Calculated properties

hexagonal BaZnSn in P63/mmc | r2SCAN | R(450 nm): 39 % | R(550 nm): 37 % | R(633 nm): 50 % | R(650 nm): 51 %